Computed values

r2SCAN meta-GGA predicts that MgLa3 (P4/mmm, #123) has a shear modulus G of 16.0 GPa, a Young's modulus E of 39.9 GPa, a Poisson's ratio (μ) of 0.25, a theoretical density of 5.34 g cm⁻³, a bulk modulus of elasticity of 26.5 GPa and an elastic anisotropy (universal index) of 3.0.

r2SCAN meta-GGA gives In4Pd2LaCa (Amm2, #38) a 5s-projected electron count per In site in the occupied bands of 1.1, a DOS-weighted average of E − E_F over occupied In 5s states of -5.85 eV, a 5p-projected electron count per In site in the occupied bands of 2.2 and a DOS-weighted average of E − E_F over occupied In 5p states of -2.67 eV.

r²SCAN+U predicts that MoInCa2O6 (C2/m, #12) has a hydrostatic pressure coefficient of the energy gap of -0.7 meV/GPa, a calculated V(dE_g/dV) of 0.10 eV, a calculated dE_g^dir/d ln V of 0.35 eV, a logarithmic volume derivative of the magnetic moment of 0.36 and a bulk modulus of elasticity of 157 GPa.

r2SCAN meta-GGA predicts that Pt3IrGe4 (Pm, #6) has an interband part of Im ε(ω) at a photon energy of 0.5 eV of 37, an interband part of Im ε(ω) at a photon energy of 0.75 eV of 20, an interband part of Im ε(ω) at a photon energy of 1 eV of 18, an interband part of Im ε(ω) at a photon energy of 1.25 eV of 17, an interband part of Im ε(ω) at a photon energy of 1.5 eV of 20 and an interband part of Im ε(ω) at a photon energy of 2 eV of 18.

r2SCAN meta-GGA gives AlNi7Ca2P3 (I-4m2, #119) a ρλ along the worst axis of 140 ×10⁻¹⁶ Ω m².

r2SCAN meta-GGA gives Ca4GdO(BO3)3 (Cm) a C11 of 174 GPa, a C12 of 69.5 GPa, a C13 of 84.5 GPa, a C22 of 179 GPa, a C23 of 70.8 GPa and a C33 of 167 GPa.

r2SCAN meta-GGA predicts that Ta3Ca2RbO10 (P4/mmm, #123) has an unsigned quadrupole coupling constant (QCC) of Ca of 1.07 MHz and a highest nuclear quadrupole resonance frequency of calcium of 0.229 MHz.

r2SCAN meta-GGA predicts that Sc4CBi2N (P-3m1) has a Sc-3d N(E_F) per eV per Sc atom of 0.68, a C-2p N(E_F) per eV per C atom of 0.027, a Bi-6s N(E_F) per eV per Bi atom of 0.018, a Bi-6p N(E_F) per eV per Bi atom of 0.34 and a N-2p N(E_F) per eV per N atom of 0.056.